Calculated properties

NiPd2Sc3 in No. 164 by DFT-r2SCAN -> reflectance (450 nm) 29 %, reflectance (550 nm) 41 %, reflectance (633 nm) 51 %, reflectance (650 nm) 53 %